Calculations on CH₃BrClF (Pnma, no. 62) with rVV10 (remark: doubtful) yield a CBM effective mass of 2.19 m₀.